DFT results

formula, system, method, remark, result
Σ13 (431)[-111] symmetric tilt grain boundary in rock-salt TiN, -, r²SCAN + Landauer transport, this method missed its lab check on pure metals' clean boundaries; may not be converged, specific resistance 0.942 fΩ m²; mean electron reflection probability 54.5 %; Landauer conductance per area 0.5786 ×10¹⁵ S/m²
(31-44) boundary between twin-related grains of close-packed hexagonal Ru, -, LAK + Landauer transport, the same calculation in r2SCAN missed its lab check, specific resistance 0.610 fΩ m²; mean electron reflection probability 50.4 %; Landauer conductance per area 0.8260 ×10¹⁵ S/m²
Σ29 (520)[001] symmetric tilt grain boundary in bcc Mo, -, PBEsol + Landauer transport, the same calculation in r2SCAN missed its lab check, specific resistance 0.978 fΩ m²; mean electron reflection probability 55.2 %; Landauer conductance per area 0.5645 ×10¹⁵ S/m²
the Σ99 (7 7 10)[1-10] symmetric tilt grain boundary in bcc Ta, -, PBEsol + Landauer transport, the same calculation in r2SCAN missed its lab check; may depend on the cell's size, specific resistance 0.616 fΩ m²; mean electron reflection probability 52.1 %; Landauer conductance per area 0.8461 ×10¹⁵ S/m²
asymmetric 43.2° grain boundary (5 -8 4)/(-10 -2 1) (Σ35) in fluorite NiSi2, -, r²SCAN + Landauer transport, this method missed its lab check on pure metals' clean boundaries; a form of nearly equal energy has another resistance, specific resistance 4.71 fΩ m²; mean electron reflection probability (incident from the (5 -8 4) grain) 72.8 %; mean electron reflection probability (incident from the (-10 -2 1) grain) 70.7 %; Landauer conductance per area 0.1524 ×10¹⁵ S/m²
~[0.65 -0.65 0.5] fault (initially a 1/2[1 -1 1](1 1 0) APB) in OsAl (CsCl structure), -, r²SCAN + Landauer transport, this method missed its lab check on pure metals' clean boundaries; it slid to another displacement vector as it relaxed, specific resistance 1.47 fΩ m²; mean electron reflection probability 66.7 %; Landauer conductance per area 0.4527 ×10¹⁵ S/m²
the stacking fault on (1 1 0) with displacement vector 1/4[1 -1 1] in C11b WSi2, -, r²SCAN + Landauer transport, "this method missed its lab check on pure metals' clean boundaries; sensitive to the cell, as the crystal has few channels", specific resistance 27.5 fΩ m²; mean electron reflection probability 78.4 %; Landauer conductance per area 0.02846 ×10¹⁵ S/m²
Σ13 (001) twist grain boundary in fcc Rh, -, PBEsol + Landauer transport, the same calculation in r2SCAN missed its lab check, specific resistance 0.410 fΩ m²; mean electron reflection probability 49.2 %; Landauer conductance per area 1.200 ×10¹⁵ S/m²
Σ89 (13 3 0)[001] symmetric tilt grain boundary in bcc W, -, r²SCAN + Landauer transport, this method missed its lab check, specific resistance 1.02 fΩ m²; mean electron reflection probability 47.2 %; Landauer conductance per area 0.4636 ×10¹⁵ S/m²
hcp Ru(0001) / 7.2 C atoms per nm² / CsCl-type RuAl(110) junction, "listed from the bottom up, matched at 15:8 surface cells, strained by up to 2%, close-packed rows parallel", LAK + Landauer transport, the same calculation in r2SCAN missed its lab check on sharp joins of pure metals; an idealized interface, specific resistance 1.82 fΩ m²; mean electron reflection probability (incident from the lower Ru) 76.0 %; mean electron reflection probability (incident from the upper RuAl) 70.1 %; Landauer conductance per area 0.4007 ×10¹⁵ S/m²
C54 TiSi2(001) / 7.7 N atoms per nm² / bcc Mo(110) junction, "listed from the bottom up, matched at 4:11 surface cells, strained by up to 2%, each crystal's close-packed rows turned from the last one's by 13°, with a the shortest axis and c the longest", LAK + Landauer transport, the same calculation in r2SCAN missed its lab check on sharp joins of pure metals; an idealized interface; a lower structure may exist, specific resistance 1.98 fΩ m²; mean electron reflection probability (incident from the lower TiSi2) 44.5 %; mean electron reflection probability (incident from the upper Mo) 73.0 %; Landauer conductance per area 0.2963 ×10¹⁵ S/m²
CsCl-type RuAl(110)/12.7 Cl atoms per nm²/CsCl-type RuAl(110) junction, "listed from the bottom up, close-packed rows parallel", PBEsol + Landauer transport, "the same calculation in r2SCAN missed its lab check on sharp joins of pure metals; an idealized interface; tunneling, so only an order of magnitude", specific resistance 98.2 fΩ m²; mean electron reflection probability 99.3 %; Landauer conductance per area 0.01011 ×10¹⁵ S/m²
fcc Cu(111) / about 10 Å of melt-quenched Ta / fcc Cu(111) junction, "the lowest in energy of 3 small samples, listed from the bottom up, close-packed rows parallel, the two leads aligned", PBEsol + Landauer transport, the same calculation in r2SCAN missed its lab check on sharp joins of pure metals; a learned potential made the glass; the film is partly ordered, specific resistance 2.09 fΩ m²; mean electron reflection probability 70.0 %; Landauer conductance per area 0.3342 ×10¹⁵ S/m²
Ta-terminated rock-salt TaN(111) / bcc W(110) junction, "listed from the bottom up, matched at 5:6 surface cells, strained by up to 1%, each crystal's close-packed rows turned from the last one's by 19°", PBEsol + Landauer transport, the same calculation in r2SCAN missed its lab check on sharp joins of pure metals; an idealized interface, specific resistance 1.67 fΩ m²; mean electron reflection probability (incident from the lower TaN) 76.4 %; mean electron reflection probability (incident from the upper W) 56.3 %; Landauer conductance per area 0.3974 ×10¹⁵ S/m²
Al substituting for Cu at the asymmetric 37° grain boundary (-4 -3 5)/(-1 0 1) in θ-CuAl2, "lowest arrangement found, 6.94 antisite atoms per nm²", r²SCAN + Landauer transport, this method missed its lab check on pure metals' clean boundaries; a lower structure may exist, specific resistance 0.638 fΩ m²; mean electron reflection probability (incident from the (-4 -3 5) grain) 38.3 %; mean electron reflection probability (incident from the (-1 0 1) grain) 38.6 %; Landauer conductance per area 0.6024 ×10¹⁵ S/m²
Σ59 (7-13)[11-2] symmetric tilt grain boundary in rock-salt TaC, -, r²SCAN + Landauer transport, this method missed its lab check on pure metals' clean boundaries; may not be converged, specific resistance 1.37 fΩ m²; mean electron reflection probability 59.0 %; Landauer conductance per area 0.4306 ×10¹⁵ S/m²